First-principles data

compound, space group, system, functional, remark, result
RhIrGa4, I41/amd, 193Ir Mössbauer spectrum, r2SCAN, -, Ir isomer shift relative to Ir metal 1.07 mm/s; Ir quadrupole splitting 0.00 mm/s
MgZnTe2, R3m, -, r2SCAN+rVV10 shifted to the HSE06 gap, -, computed excess of the optical onset over the energy gap 0.05 eV; optical absorption edge at 10 μm⁻¹ (direct transitions only) 3.41 eV; α_dir(589 nm) 0.00 per μm; ideal PCE at 0.5 μm absorber thickness (direct transitions only) 14.1 %
cubic Cu4HfPt, "F-43m, cubic", -, r2SCAN, -, per-atom electron population of the occupied Hf(5d) states 3.3; occupied Hf 5d band centre relative to EF -2.90 eV; per-atom electron population of the occupied Pt(5d) states 9.1; occupied Pt 5d band centre relative to EF -3.40 eV; per-atom electron population of the occupied Cu(3d) states 9.7; occupied Cu 3d band centre relative to EF -3.21 eV
monoclinic CoLa8Rh2, "C2/m, monoclinic", -, r2SCAN, "metallic, and in good metals electrons carry most of the heat", Pugh ratio (K/G) 2.19; longitudinal sound velocity vL 2.54 km/s; vt 1.35 km/s; mean sound velocity vm 1.51 km/s; Debye temp. 143 K; κ_min 0.29 W/mK
orthorhombic BiIn2MoO8, "Cmmm, orthorhombic", -, r2SCAN, -, avg. Bader charge (Bi) 2.32 e; avg. Bader charge (In) 2.03 e; avg. Bader charge (Mo) 2.86 e; avg. Bader charge (O) -1.16 e
LiMg2Ga, Fm-3m, -, r2SCAN, -, C11 68.1 GPa; C12 33.8 GPa; C44 44.8 GPa
orthorhombic Ge8Na15PSn, "Cmcm, orthorhombic", -, r2SCAN, -, density of states effective mass for electrons 0.18 m0; 300 K effective density of conduction-band states NC 1.9e+18 cm^-3; energy distance from the lowest conduction band to the next 0.06 eV; hole effective mass 0.31 m0; hole DOS mass mdh 0.72 m0; effective density of states at the valence band edge at room temperature 1.5e+19 cm^-3
monoclinic CaGa2O4, -, -, r2SCAN, -, C44 35.1 GPa; C55 44.9 GPa; C66 37.1 GPa; C15 2.4 GPa; C25 -7.0 GPa; C35 8.7 GPa
hexagonal C2InNNb4, "P-6m2, hexagonal", -, r2SCAN, -, principal component of the electric field gradient at the nitrogen site -0.29 ×10²¹ V/m²; electric field gradient asymmetry η at the nitrogen nucleus 0.00; magnitude of CQ(N) 0.144 MHz; highest NQR transition frequency for N 0.108 MHz
Rb3Np(PO4)2, C2/m, -, HSE06, -, computed bandgap energy 3.26 eV
tetragonal Al2Ru2Sc, "P4/mbm, tetragonal", -, r2SCAN, -, V/N 15.3 Å3/atom
monoclinic CmB4O8, "C2/c, monoclinic", -, r2SCAN, -, V/N 8.6 Å3/atom
La2YRh, Cmcm, -, r2SCAN, -, avg. Bader charge (La) 0.60 e; avg. Bader charge (Y) 0.95 e; avg. Bader charge (Rh) -2.14 e
Cd(H2PO4)2·2H2O, P21/c, -, r2SCAN+rVV10 shifted to the HSE06 gap, -, n∞ 1.56; optical dielectric constant 2.43; real refractive index (589 nm) 1.57; zero-frequency electronic birefringence Δn(0) 0.056; optical anisotropy Δn (589 nm) 0.058; Vd 81
hexagonal Ni12P7Tm2, "P-6, hexagonal", -, r2SCAN, -, ρλ product along the least favorable axis 60.2 ×10⁻¹⁶ Ω m²
YAu8In2, C2/m, -, r2SCAN, -, D(EF) with spin-orbit interaction 0.31 per eV per atom
Gd, Fm-3m, -, r2SCAN, -, nearest-neighbour spacing d(Gd–Gd) 3.67 Å
orthorhombic B3CrV, "Cmcm, orthorhombic", -, r2SCAN, -, Drude plasma energy ħΩ_p 2.52 eV; RMS Fermi velocity 2.51 ×10⁵ m/s; ρ·λ 21.5 ×10⁻¹⁶ Ω m²; lowest Drude plasma frequency 2.20 eV; largest principal value of ωp 2.67 eV; best-axis ρλ 19.1 ×10⁻¹⁶ Ω m²
orthorhombic La2PRu, "Amm2, orthorhombic", -, r2SCAN, -, per-atom electron population of the occupied P(3p) states 3.7; occupied P 3p band centre relative to EF -3.40 eV
trigonal MoS8Ta4, "P-3m1, trigonal", -, r2SCAN+rVV10, -, V/N 18.0 Å3/atom
Au7Sn5, P-1, -, r2SCAN, -, Au–Sn nearest-neighbor distance 2.74 Å
trigonal Bi2Br9CsRb2, "P-3m1, trigonal", -, r2SCAN+rVV10 shifted to the HSE06 gap, -, optical absorption edge at 1 μm⁻¹ (direct transitions only) 3.16 eV; computed excess of the optical onset over the energy gap 0.06 eV; optical absorption edge at 10 μm⁻¹ (direct transitions only) 3.49 eV; α_dir(589 nm) 0.00 per μm; ideal PCE at 0.5 μm absorber thickness (direct transitions only) 2.9 %
rhombohedral La2Ru2Zn15, "R-3m, rhombohedral", -, r2SCAN, -, nearest-neighbour spacing d(Zn–Zn) 2.54 Å; nearest-neighbour spacing d(Ru–Ru) 2.58 Å; La–Ru nearest-neighbor distance 3.08 Å
Pd7Bi2SbAs2, I4/mmm, 121Sb Mössbauer spectrum, r2SCAN, -, antimony isomer shift referenced to InSb 0.47 mm/s; Sb quadrupole coupling constant -4.94 mm/s; principal component of the electric field gradient at the antimony site 11.3 ×10²¹ V/m²; electric field gradient asymmetry η at the antimony nucleus 0.01